Computed values

r²SCAN predicts that an O atom (bonded to 4 In at 2.10 to 2.25 Å) in non-crystalline In-Ga oxide of metal composition In:Ga = 2:1 (melt-quench model no. 6, without defects) (remark: such values missed their lab check; a learned potential made the glass) has an oxygen-17 quadrupolar coupling C_Q of 1.89 MHz and a η (EFG) of 0.56.

DD-RSH-CAM gives a lanthanum dopant on an aluminum site (LaAl) in InAl3As4 [P-43m, cubic] (alloy with ordered site occupancies) (remark: a charge may not be stable) a highest stable charge q of 1 e and a lowest stable charge state of 0.00 e.

rev-vdW-DF2 predicts that TaF5* + NH3* formation from Ta(NH3)F5* on the (10-11) plane of ε-TaN with a terminating N layer has a tantalum-nitrogen distance in the activated complex (bond being broken) of 3.57 angstrom, a ν_imag of the transition state (magnitude, slab frozen) of 112 1/cm, a net Bader charge on the adsorbate in the activated complex of -0.94 e and a ZPE correction to the forward barrier of -0.10 eV.

r2SCAN+rVV10 predicts that the etch step *YF2 + HCl(g) → *YF2-Cl + H (on 1 O) (HCl splitting its H-Cl bond) on fluorinated bixbyite Y2O3(111) at 9.3 F/nm² (site Y initially bonded to O at 2.20, 2.22, 2.28, 2.33 Å and F at 2.29, 2.38 Å, 1.94 nm² cell) (remark: the surface has many forms, and lower ones may exist) has a Δμ⊥ per cell (initial surface → adsorbed products, outward positive) of -0.60 e Å.

HSE06 ΔSCF on r2SCAN+rVV10 geometries predicts that a surface O atom (bonded to H and Sn, and to Zn of the adsorbate; donating an H bond to O; 0.1 Å above the adsorbate-free surface's top heavy atom) beside the adsorbed product of the step O-ZnEt* + H2O → O-Zn(OH)* + C2H6 (earlier: ZnEt2 binds at O-H and loses Et as C2H6) on hydroxylated rutile SnO2(110) with surface densities of 4.7 terminal and 4.7 bridging OH per nm² (surface coverage 0.78 nm⁻²) (remark: its lab check passed, but had no case like this; the product may have lower forms) has a binding energy Eb of the oxygen 1s level with respect to the vacuum level of the surface without adsorbates (calibrated to one measured line) of 537.13 eV and a ΔEB(O 1s) relative to the substrate line of 1.09 eV.

r2SCAN+rVV10 gives the band of the rock of CH3 bonded to C (mixed with the twist of CH2 bonded to C and Zn; twist of CH2 bonded to C and Rh; the highest in wavenumber of 4 such; 2 modes per cell) at the reacting site after the step ZnEt2 → ZnEt* + Et* on clean Rh(111) (lateral cell size 1.0 nm²) (remark: not checked against measurements; the product may have lower forms) an integrated IR absorption intensity per cell, polarised along the surface normal of 0.0 km/mol.

HISS gives H interstitial close to the Si(001)/Si2N2O interface (1.3 Å deep in the Si from interface 2, bonds to 2 Si at charge +1 vs. 1 Si at charge -1) (remark: one site in one model; the same calculation in HSE06 missed its lab check) an effective correlation energy U_eff at charge state 0 of 0.36 eV.

HSE predicts that the complex formed by an yttrium dopant on a hafnium site and an yttrium dopant on a hafnium site (YHf–YHf) in baddeleyite-type HfO2 (charge -1, spin 1/2, about C1 symmetry, nucleus: Y with 7 O at 2.17 to 2.34 Å, part of the defect, 2.33 Å from the atom with the most spin) (remark: a lower, rearranged state exists) has a spin-up minus spin-down electron count in the atom's Voronoi cell of -0.005 electrons, a spin-up minus spin-down s occupation in the atom's PAW sphere of -0.001 electrons, a p-orbital spin population in the atom's PAW sphere of -0.004 electrons and an integrated d spin density inside the atomic PAW sphere of -0.007 electrons.

HISS gives an yttrium dopant on a zirconium site (YZr) in zircon (ZrSiO4) (overall spin moment 1 μB when the defect charge is 0, 0 μB when it is -1) (remark: such values missed their lab check) a vertical emission energy for radiative electron capture at charge state 0 of 4.90 eV and a vertical excitation energy from the VBM to the defect level, initial charge state 0 of 2.52 eV.

HISS gives a V_O–Cl complex near the Si(001)/HfSiO4 interface (in amorphous HfSiO4, 0.4 Å from interface 1, where the upper (001) face of Si meets HfSiO4) (remark: one site in one model; not checked against measurements) a binding energy of Cl relative to a free Cl atom (positive if bound), charge state +1 before and after binding of 3.19 eV, a dissociation energy to release a free Cl atom with the Fermi level at midgap of Si (positive if bound) of 2.63 eV and an Eb vs. free Cl atom (EF = EC of Si, positive if bound) of 1.93 eV.

LAK on r2SCAN geometries predicts that a Zn atom (bonded to 4 O; 2.69 Å from the defect) at an O vacancy holding one H (charge +1; as H on metal; the missing O was bonded to 2 In, 1 Ga and 1 Zn; nearest metals Ga at 1.8 Å, Zn at 2.3 Å, In at 2.6 Å, In at 2.9 Å and In at 3.1 Å) in amorphous 3:1:1 indium-gallium-zinc oxide (remark: such values missed their lab check; a learned potential made the glass; the sign means little, as η is near 1) has a zinc-67 quadrupolar coupling C_Q of 18.8 MHz.

r2SCAN ΔSCF on r2SCAN+rVV10 geometries gives a C atom (bonded to 3 H and C; one of 2 alike) of intact adsorbed acetylacetone (enol) on bare zinc-blende ZnS(110) (coverage 0.82 per nm²) (remark: its lab check passed, but had no case like this) a binding energy Eb of the carbon 1s level with respect to the vacuum level of the surface without adsorbates (calibrated to one measured line) of 291.15 eV.